Relaxed structures from a DFT study of Pt on Si's site next to Sn on Si's site in Si (Fd-3m)

They can include metastable forms, forms that only their symmetry keeps from distorting, and reference structures, such as a clean host or a free molecule. Many lattices were held, and may come from another functional. Learned potentials proposed many of the starting structures, and made any amorphous part.

A supercell with the defect (1 Pt, 214 Si and 1 Sn atoms), relaxed in r2SCAN:
216
Lattice="16.3327 0 0 0 0 16.3327 0 -16.3327 0" pbc="T T T"
Si 14.273 -13.009 0.613
Si 6.122 -15.652 0.686
Si 11.484 -15.686 0.737
Si 0.762 -15.517 0.741
Si 3.434 -12.899 0.683
Si 8.84 -12.932 0.685
Si 0.667 -10.226 0.669
Si 6.131 -10.197 0.683
Si 11.571 -10.22 0.677
Si 3.388 -7.488 0.677
Si 8.841 -7.499 0.686
Si 14.286 -7.492 0.68
Si 0.665 -4.753 0.67
Si 6.109 -4.774 0.684
Si 11.536 -4.8 0.694
Si 8.809 -2.064 0.702
Si 14.156 -2.106 0.747
Si 3.399 -2.034 0.672
Si 4.768 -14.284 2.044
Si 2.039 -11.565 2.038
Si 7.485 -11.564 2.043
Si 12.931 -11.608 2.006
Si 10.21 -8.857 2.043
Si 15.65 -8.856 2.034
Si 4.758 -8.841 2.037
Si 2.03 -6.117 2.034
Si 7.48 -6.13 2.043
Si 12.925 -6.136 2.048
Si 4.752 -3.403 2.041
Si 15.633 -3.405 2.044
Si 2.048 -0.674 2.043
Si 10.167 -14.291 2.077
Si 15.64 -14.259 2.065
Si 10.194 -3.413 2.051
Si 7.468 -0.684 2.057
Si 12.872 -0.691 2.091
Si 8.824 -15.66 3.426
Si 14.284 -15.659 3.403
Si 3.407 -15.644 3.409
Si 0.675 -12.908 3.418
Si 6.129 -12.928 3.407
Si 11.568 -12.939 3.4
Si 3.4 -10.203 3.398
Si 8.849 -10.212 3.407
Si 14.288 -10.229 3.384
Si 0.672 -7.485 3.395
Si 6.119 -7.488 3.404
Si 11.566 -7.496 3.409
Si 3.391 -4.763 3.401
Si 8.837 -4.772 3.411
Si 14.283 -4.77 3.409
Si 11.535 -2.057 3.442
Si 0.665 -2.032 3.392
Si 6.11 -2.046 3.412
Si 2.035 -14.287 4.763
Si 7.484 -14.288 4.774
Si 12.93 -14.293 4.766
Si 4.763 -11.563 4.758
Si 10.215 -11.571 4.765
Si 15.648 -11.557 4.773
Si 12.929 -8.859 4.759
Si 2.04 -8.839 4.756
Si 7.486 -8.847 4.763
Si 4.76 -6.121 4.76
Si 10.206 -6.13 4.769
Si 15.647 -6.126 4.763
Si 2.03 -3.396 4.755
Si 7.481 -3.404 4.769
Si 12.925 -3.41 4.776
Si 4.761 -0.679 4.774
Si 10.191 -0.682 4.788
Si 15.646 -0.679 4.768
Si 0.676 -15.65 6.127
Si 6.135 -15.65 6.125
Si 11.569 -15.654 6.132
Si 3.404 -12.925 6.116
Si 8.856 -12.933 6.129
Si 14.29 -12.93 6.128
Si 0.681 -10.195 6.121
Si 6.126 -10.208 6.124
Si 11.573 -10.213 6.13
Si 3.402 -7.483 6.121
Si 8.845 -7.49 6.129
Si 14.29 -7.483 6.122
Si 0.673 -4.759 6.122
Si 6.12 -4.765 6.126
Si 11.566 -4.771 6.136
Si 3.389 -2.04 6.125
Si 8.841 -2.048 6.14
Si 14.286 -2.043 6.131
Si 4.781 -14.283 7.463
Si 10.218 -14.289 7.496
Si 15.654 -14.287 7.49
Si 2.045 -11.559 7.474
Si 7.495 -11.565 7.482
Si 12.935 -11.571 7.494
Si 4.767 -8.843 7.481
Si 10.213 -8.847 7.487
Si 15.653 -8.837 7.476
Si 2.041 -6.118 7.477
Si 7.486 -6.124 7.486
Si 12.93 -6.121 7.5
Si 4.76 -3.399 7.48
Si 10.211 -3.404 7.497
Si 15.651 -3.398 7.492
Si 2.037 -0.676 7.489
Si 7.494 -0.679 7.492
Si 12.933 -0.677 7.495
Si 3.437 -15.648 8.809
Si 0.692 -12.921 8.836
Si 6.132 -12.926 8.837
Si 3.406 -10.204 8.842
Si 8.855 -10.209 8.849
Si 14.3 -10.197 8.836
Si 0.681 -7.483 8.834
Si 6.127 -7.485 8.847
Si 3.402 -4.76 8.841
Si 6.134 -2.045 8.837
Si 8.856 -15.649 8.857
Si 14.294 -15.649 8.857
Si 11.582 -12.937 8.863
Si 11.574 -7.492 8.855
Si 8.85 -4.768 8.852
Si 14.289 -4.745 8.868
Si 0.67 -2.034 8.859
Si 11.573 -2.037 8.859
Si 2.102 -14.275 10.152
Si 7.486 -14.288 10.203
Si 12.95 -14.289 10.233
Si 4.779 -11.559 10.198
Si 10.214 -11.573 10.212
Si 15.665 -11.55 10.188
Si 12.935 -8.857 10.211
Si 2.045 -8.837 10.199
Si 7.496 -8.843 10.205
Si 4.765 -6.119 10.202
Si 10.216 -6.124 10.212
Si 15.649 -6.135 10.196
Si 2.041 -3.401 10.203
Si 7.488 -3.404 10.205
Si 12.934 -3.365 10.248
Si 4.783 -0.676 10.184
Si 10.216 -0.681 10.223
Si 15.654 -0.662 10.231
Si 0.77 -15.633 11.495
Si 0.676 -4.78 11.546
Si 3.437 -2.047 11.537
Si 6.128 -15.652 11.563
Si 11.573 -15.641 11.601
Si 3.422 -12.918 11.556
Si 8.838 -12.925 11.565
Si 14.342 -12.925 11.559
Si 0.691 -10.199 11.56
Si 6.132 -10.198 11.565
Si 11.584 -10.228 11.578
Si 3.404 -7.478 11.564
Si 8.858 -7.49 11.572
Si 14.29 -7.49 11.57
Si 6.132 -4.769 11.567
Si 11.571 -4.758 11.579
Si 8.844 -2.044 11.573
Si 14.279 -1.971 11.645
Si 15.841 -14.229 12.84
Si 4.772 -14.284 12.923
Si 10.183 -14.289 12.929
Si 7.485 -11.563 12.927
Si 12.951 -11.602 12.931
Si 2.095 -11.521 12.915
Si 10.219 -8.858 12.929
Si 15.653 -8.853 12.926
Si 4.78 -8.825 12.922
Si 2.036 -6.125 12.925
Si 7.489 -6.132 12.928
Si 12.931 -6.126 12.933
Si 4.77 -3.408 12.923
Si 10.18 -3.425 12.933
Si 15.643 -3.426 12.897
Si 2.095 -0.668 12.876
Si 7.48 -0.683 12.929
Si 12.86 -0.651 13.075
Pt 14.212 -15.373 14.048
Si 0.762 -2.101 14.156
Si 8.833 -15.657 14.297
Si 3.417 -15.65 14.287
Si 11.568 -12.962 14.286
Si 0.756 -12.874 14.264
Si 6.127 -12.924 14.29
Si 3.433 -10.174 14.286
Si 8.854 -10.216 14.289
Si 14.293 -10.221 14.288
Si 0.676 -7.489 14.288
Si 6.136 -7.484 14.288
Si 11.57 -7.493 14.293
Si 3.407 -4.771 14.283
Si 8.832 -4.78 14.298
Si 14.285 -4.762 14.297
Si 11.505 -2.076 14.323
Si 6.123 -2.048 14.291
Si 2.093 -14.239 15.637
Si 15.65 -11.601 15.63
Si 4.782 -11.546 15.647
Si 2.034 -8.853 15.647
Si 12.933 -8.857 15.648
Si 4.76 -6.136 15.65
Si 15.646 -6.129 15.65
Si 2.048 -3.404 15.644
Si 4.77 -0.679 15.65
Sn 15.579 -0.606 15.578
Si 12.829 -14.44 15.65
Si 7.479 -14.29 15.655
Si 10.212 -11.582 15.654
Si 7.492 -8.851 15.651
Si 10.192 -6.147 15.653
Si 7.468 -3.419 15.655
Si 12.874 -3.448 15.662
Si 10.154 -0.705 15.677
